Calculated properties

- Rh$_2$Co$_3$Ni (P3m1), (11-20) slab, film 3.9 angstroms in thickness: PBEsol+SOC E$_{surf}$ 2.7 J/m²
- Sr$_2$FeRuO$_6$ (Fm-3m): HISS magnetic moment 0.8 Bohr magnetons per atom
- Ti$_2$MoCoIr$_2$Si$_3$ (Amm2): PET-OMat-S (machine-learned potential) Voigt–Reuss–Hill shear modulus 93.11 GPa, Young's modulus (Voigt–Reuss–Hill average) 243.6 GPa, highest Γ-point phonon frequency of the simulation cell 422.0 1/cm, mixing energy relative to Ti$_2$MoCo$_3$Si$_3$ and Ti$_2$MoIr$_3$Si$_3$ in the Amm2 structure -3.740 meV atom⁻¹, Voigt-Reuss-Hill Poisson ratio ν$_{VRH}$ 0.308, speed of sound (longitudinal, polycrystalline) 5.947 km s⁻¹
- ZrNbSe2Te2 (P2/m), Cl substituting for Te, 1 in 8: r2SCAN+D3(BJ)+SOC DOS within ~0.4 eV of E$_F$ 0.427 states/eV per atom
- RaGaAs (P3m1), (11-20) slab, film 8.7 angstroms in thickness: HISS calculated band-gap energy 0.6 eV
- InAlPAs (Pmm2), neutral Al vacancy (next to 4 As), 32-atom cell: WC (remark: doubtful) net spin magnetisation per cell 1.073 Bohr magnetons
- rutile germanium(IV) oxide (P4$_2$/mnm), Pt incorporated on the Ge sublattice, on 1 of 8 sublattice sites: r2SCAN a-axis lattice constant 4.432 Å, lattice constant c 2.908 Å, mean distance between the dopant and its 6 nearest neighbours 1.978 Å, relative change in volume per atom 2.278 %
- Y$_5$SiSe$_5$ (C2/m): PBEsol heat of formation -1.8 eV atom⁻¹
- Hf3ZrS5Te3 (Pm), neutral S vacancy (site 3 of 5), 24-atom cell: r2SCAN+D3(BJ) mean outward relaxation of the nearest neighbours around the defect 0.097 Å, max. displacement of host atoms 0.122 Å
- scheelite strontium tungsten oxide (I4$_1$/a), Hf incorporated on the W sublattice, dopant: Hf, 25%: LMBJ net spin magnetisation per cell 2 Bohr magnetons
- TaNb5As2P4 (P1), neutral As-on-Nb antisite (site 5 of 5), 48-atom cell: r2SCAN mean outward relaxation of the nearest neighbours around the defect 0.051 Å, max. displacement of host atoms 0.158 Å
- RbSrSb (P4/nmm), (1 0 0) slab, film 11.2 angstroms in thickness: HSE06 average nearest-neighbor distance 3.357 Å, film thickness measured between the outermost atomic centers 8.573 Å, shortest interatomic distance 3.194 Å
- TiVC (I-4m2), (1 0 0) slab, film 6.2 angstroms in thickness: r2SCAN average nearest-neighbor distance 2.000 Å, film thickness measured between the outermost atomic centers 4.398 Å, shortest interatomic distance 1.873 Å
- TiTa$_2$Si$_2$ (P4/mbm): r2SCAN+SOC (remark: doubtful: it includes the strain energy of another functional's geometry) heat of formation -0.7 eV atom⁻¹
- niobium molybdenum rhenium sulfide NbMo2ReS8 (Pmm2, #25), I incorporated on the S sublattice (next to 1 Mo and 2 Nb), 1/16 substitution: r2SCAN+D3(BJ)-ATM substitution energy E$_{sub}$ 0.9 eV
- PdAgO$_2$ (C2/m), (1 0 0) slab, film 17.2 angstroms in thickness: r2SCAN ionization potential (IP) 4.3 eV
- Nb8Rh (I4/mmm): PBEsol heat of formation -0.1 eV atom⁻¹
- Sc$_3$IrGa$_3$ (C2/m), neutral Ga-site vacancy (next to 1 Ga, 1 Ir and 7 Sc), simulation box of 42 atoms: PBEsol DOS within ~0.4 eV of E$_F$ 0.725 states/eV per atom
- CaPd$_4$Ga$_6$ (P-6m2), Pt incorporated on the Pd sublattice (9-fold site), on 1 of 12 sublattice sites: r2SCAN+rVV10 DOS within ~0.4 eV of E$_F$ 0.338 states/eV per atom
- La$_2$Ag$_3$Zn$_4$In (P-4m2), neutral Ag-site vacancy (4-fold site), 30-atom simulation cell, with respect to the elemental phases: HSE06 (remark: doubtful: it includes the strain energy of another functional's geometry) formation energy 1.0 eV
- Si$_3$GeC$_2$ (Cmc2$_1$): PBEsol electron band mass 0.30 m0
- CaNbIr$_2$Al (I-4m2): r2SCAN DOS within ~0.2 eV of E$_F$ 0.767 states/eV per atom
- PtTe (R-3m): rVV10 DOS within ~0.4 eV of E$_F$ 0.500 states/eV per atom
- Hf$_3$TiS$_2$Se$_6$ (C2/m), freestanding sheet, thickness of 2 layers: rVV10 calculated min. direct gap 0.157 eV